Calculated properties

We ran PBEsol on r2SCAN geometries on Pt_Ni in a-Ni<sub>50</sub>Ta<sub>50</sub> (mean over sites) (remark: the same calculation in r2SCAN missed its lab check; a learned potential made the glass; only 2 sites gave a value; sites were chosen for an easy hop of the host's atom) and found that its activation energy of the vacancy hop relative to that of Ni itself (difference in barriers minus vacancy binding) is -0.01 eV.
We ran r2SCAN+rVV10 on the band of the antisymmetric deformation of CH3 bonded to C (5 modes per cell) at the reacting site after the step Ru(dmbd)(CO)3 → Ru(dmbd)(CO)2* + CO* (dmbd = 2,3-dimethylbutadiene) on clean Al(111) surface (1.1 nm² cell) (remark: the product may have lower forms) and found that its contribution of the assigned motion to the band is 68 %.
When the surface reaction Mo(NH<sub>3</sub>)P(PF<sub>3</sub>)<sub>3</sub>(ads) → Mo(NH<sub>3</sub>)P(PF<sub>3</sub>)<sub>2</sub>(ads) + PF<sub>3</sub>(ads) on Mo/N-terminated β-Mo<sub>2</sub>N(001) is calculated with harmonic transition-state theory on r2SCAN+rVV10//rev-vdW-DF2 (remark: the same calculation in rev-vdW-DF2 missed its lab check on barriers), the log10 of the forward rate constant in s⁻¹ at 200 °C is 2.5, the log10 of the forward rate constant in s⁻¹ at 300 °C is 4.5, the log10 of the forward rate constant in s⁻¹ at 400 °C is 6.0 and the log10(k<sub>rev</sub>/s⁻¹) at 300 °C, per site at unit coverages is -5.8.
We ran binary-encounter-Bethe (BEB) theory on G0W0 levels//ωB97X-D3(BJ) on gaseous YH2(OH) (name: dihydrido(hydroxo)yttrium) (remark: not checked against measurements) and found that its total ionization cross section at an incident electron energy of 70 eV is 8.24 Å², its total ionization cross section at an incident electron energy of 100 eV is 7.86 Å², its total ionization cross section at an incident electron energy of 200 eV is 6.14 Å², its total ionization cross section at an incident electron energy of 500 eV is 3.59 Å² and its total ionization cross section at an incident electron energy of 1000 eV is 2.18 Å².
When intact adsorbed PCl3 on hydroxylated monoclinic HfO<sub>2</sub>(-111) surface (2.3 terminal OH/nm², 2.3 bridging OH/nm²) (coverage 0.76 per nm²) is calculated with r2SCAN on r2SCAN+rVV10 geometries (remark: at best metastable, as a reacted form is lower), the vacuum-level shift upon adsorption (vs. the adsorbate-free surface) is -0.09 eV.
When an O atom (bonded to 3 Ga; 2.94 Å from the defect) at an O vacancy holding two H (charge 0; as two H on metals; the missing O was bonded to 3 Ga; nearest metals Ga at 1.7 Å, Ga at 2.1 Å, Ga at 2.9 Å, Ga at 3.2 Å and Ga at 3.5 Å) in Ga<sub>2</sub>O<sub>3</sub> (amorphous) is calculated with LAK on r2SCAN geometries (remark: such values missed their lab check; a learned potential made the glass), the C_Q (e²qQ/h) of ¹⁷O is 4.89 MHz.
When the O self-interstitial in rock salt magnesium oxide (charge +1, C2h symmetry) is calculated with HSE06 at r2SCAN's lattice, the O-O bond distance at the defect site is 1.306 angstrom.
We ran PBEsol ΔSCF on r2SCAN+rVV10 geometries on a Cl atom (in AlCl2; bonded to Al; one of 2 alike) of reacted AlMeCl2 (split into AlCl2 (on Co) and CH3 (on Si)) on bare CoSi2(111), ending in a Si-Co-Si trilayer (coverage 0.91 per nm²) (remark: not checked against measurements; other products may be lower) and found that its core-level Cl 2p3/2 binding-energy shift (relative to Cl bonded to Al in gaseous AlMeCl2, after adding the adsorbate-free surface's work function) is -2.36 eV.
When the reaction Cu(cyclo[CCHCHCHCH])(P(CH3)3)* → Cu(P(CH3)3)* + cyclo[CCHCHCHCH]* on Cu(111) is calculated with harmonic transition-state theory on r2SCAN+rVV10//rev-vdW-DF2 (remark: the same calculation in rev-vdW-DF2 missed its lab check on barriers; an adsorbate's ring lies on the surface, and has nearly left its metal), the log10 of the forward rate constant in s⁻¹ at 200 °C is 3.9, the log10 of the forward rate constant in s⁻¹ at 300 °C is 5.6 and the log10 of the forward rate constant in s⁻¹ at 400 °C is 6.8.
We ran r2SCAN+rVV10//rev-vdW-DF2 on the reaction W((CH3)3CN)2(N(CH3)2)2(g) + 6 O2(g) → W(s) + 12 CO(g) + 15 H2(g) + 2 N2(g) (remark: this method missed its lab check, putting depositions too far uphill) and found that its reaction energy (electronic) is -0.59 eV, its reaction free energy at 200 °C with each gas at 1 bar is -18.61 eV, its reaction free energy at 300 °C with each gas at 1 bar is -21.61 eV and its reaction free energy at 400 °C with each gas at 1 bar is -24.64 eV.
When the oxygen vacancy near the interface between Al<sub>2</sub>O<sub>3</sub> and Ga-terminated GaSb(001) (0.2 Å into the amorphous Al2O3 from interface 1, the upper cation-terminated (001) face of GaSb against Al2O3, total charge +1, reaction: H in the O vacancy → the vacancy + H on a nearby anion) is calculated with DFT (r2SCAN) (remark: one path at one site in one model; not checked against measurements), the forward barrier height is 1.85 eV.
When Al(dmap)Cl₂* → AlCl₂* + dmap* on Ni₂Al₃(101̄1) terminated by Al (dmap: 1-dimethylamino-2-propoxide) is calculated with rev-vdW-DF2 (remark: this method puts whole depositions too far uphill), the Δ<sub>r</sub>E for separately adsorbed species is 0.08 eV.
We ran r2SCAN on HSE06 geometries on N-site S paired with Ga-site Ca in hexagonal gallium nitride (charge +1, spin 1/2, about Cs symmetry, nucleus: N with 3 Ga at 1.95 to 2.02 Å and 1 Ca at 2.22 Å, with the most spin) and found that its ¹⁴N quadrupole coupling constant e²qQ/h is 2.57 MHz and its integrated spin magnetization in the atom's Voronoi volume is 0.638 electrons.
We ran transition-state theory on rev-vdW-DF2//r2SCAN+rVV10 on the reaction SnH3* + H* → SnH2* + H2(g) (elimination from an adsorbed fragment; the group's H leaves with the other site's H) at two bonded surface atoms (Ge-SnH3 and Ge-H) on otherwise H-terminated Si(110) (1.25 nm² cell) (remark: not checked against measurements) and found that its decadic logarithm of the unimolecular rate constant in s⁻¹ for barrier crossing at 400 °C is 3.7, its decadic logarithm of the unimolecular rate constant in s⁻¹ for barrier crossing at 600 °C is 5.8, its decadic logarithm of the unimolecular rate constant in s⁻¹ for barrier crossing at 800 °C is 7.2 and its decadic logarithm of the unimolecular rate constant in s⁻¹ for barrier crossing at 1000 °C is 8.1.
We ran PBEsol on HSE06 geometries on In-site Mg paired with In-site Mg in bixbyite indium oxide (Ia-3) (charge -1, spin 1/2, on the In site with 6 O at a mean 2.18 Å and the In site with 6 O at a mean 2.19 Å, about C1 symmetry, nucleus: Mg with 6 O at 2.10 to 2.18 Å, part of the defect, 2.1 Å from the atom with the most spin) (remark: this charge is never the stable one; the sign means little, as η is near 1) and found that its ²⁵Mg NQCC is 4.40 MHz.
We ran rev-vdW-DF2 on the reaction Ir(EtCp)* → Ir* + (EtCp)* on Ir(100) (remark: DFT didn't follow the whole path) and found that its transition-state Ir–C bond length for the bond being broken is 2.15 angstrom, its imaginary frequency of the transition state (magnitude, rigid slab) is 68 cm-1, its transition-state net Bader charge of the adsorbate is 0.09 e and its ΔE<sub>ZPE</sub>‡ for the forward reaction is -0.12 eV.
We ran r2SCAN+rVV10 on a neutral In atom on Si's site in (001)-oriented silicon strained −3.0% in plane, with its 2×1 surface capped by hydrogen (2.22 nm² cell) (remark: its k-points omit Γ, so the gap may be too wide) and found that its highest occupied level of the slab (with In in the sixth atomic layer, relative to vacuum) is -4.70 eV, its lowest unoccupied level of the slab (with In in the sixth atomic layer, relative to vacuum) is -4.59 eV, its highest occupied level of the slab (with In in the ninth atomic layer, relative to vacuum) is -4.70 eV and its lowest unoccupied level of the slab (with In in the ninth atomic layer, relative to vacuum) is -4.58 eV.
We ran DD-RSH-CAM on Al-site Pd in Al3 Ga1 P4 (P-43m) (an ordered alloy) (remark: a charge may not be stable) and found that its highest stable charge q is 2 e.
When tmm adsorbed on Al-terminated NiAl(100) (tmm: trimethylenemethane) is calculated with rev-vdW-DF2, the smallest bond length between C of the adsorbate and Al of the surface is 2.12 angstrom and the longest C-C bond length in the adsorbate is 1.46 angstrom.
When an interstitial H atom paired with As-site O in zinc blende aluminum arsenide (charge 0, atom: Al with 1 H at 1.87 Å, 1 O at 1.96 Å and 3 As at 2.55 to 2.59 Å, 1.9 Å from the defect) is calculated with HSE06 ΔSCF on r2SCAN geometries (remark: such values missed their lab check, which had only other elements; one k-point can split like atoms by about 0.3 eV), the ΔBE(Al 2p) vs. defect-free bulk is 1.00 eV.
When the reaction of the HF<sub>2</sub>⁻ anion with Sn(OH)<sub>3</sub>–OSn(OH)<sub>3</sub> (model compound for SnO<sub>2</sub>) that cleaves the Sn–O linkage in water (4 further explicit waters, etchant at 1 mol/L, a path on which the metal first binds the new group) is calculated with LC-ωPBE-D3(BJ)/SMD//B3LYP-D4 (remark: this method missed its lab check; the change with temperature is unreliable; the metal has fewer neighbors than in many solids, so may react far more easily than its film; the metal may hold too few waters; ωB97M-V's barriers on metals are below measured ones; forms with a further bridge, which can be much lower, were left out), the log10(k<sub>Eyring</sub>/s⁻¹) per bond at 80 °C with 1 mol/L etchant is 4.8.
We ran PBEsol on rescaled r2SCAN geometries on one additional Ar atom incorporated in an amorphous MoN matrix (in one cell, at the highest saddle of the easiest endless path, with nearby atoms Mo 2.30, N 2.39, N 2.42, Mo 2.50, N 2.51 Å away, without zero-point energy) (remark: not checked against measurements; a saddle's energy may be too low, if the glass itself settled; for H in metallic glasses such barriers are mostly above the measured ones; a learned potential made the glass) and found that its E<sub>a</sub>,perm per atom (Ar gas reference) is 7.47 eV.
When Al-site Mn in magnesium aluminate spinel is calculated with hybrid DFT (HSE06) (remark: this method missed its lab check on levels), the emission bandwidth at 300 K for hole capture by a center of charge -1 is 0.84 eV.
We ran r2SCAN ΔSCF on r2SCAN+rVV10 geometries on a surface O atom (bonded to H and 2 La, and to C of the adsorbate; donating an H bond to O; 0.1 Å above the adsorbate-free surface's top heavy atom) beside intact adsorbed HCOOH on hydroxylated (0001) slab of hexagonal La<sub>2</sub>O<sub>3</sub> (OH coverage: 10.0 nm⁻²) (coverage 0.83 per nm²) (remark: its lab check passed, but had no case like this; one of several forms of this termination; the surface is metastable, as it has a lower form; at best metastable, as a reacted form is lower; a bond of the surface opens; a little less sure, as it converged slowly) and found that its O 1s binding energy (referenced to the vacuum level of the adsorbate-free surface, calibrated to one measured line) is 536.15 eV.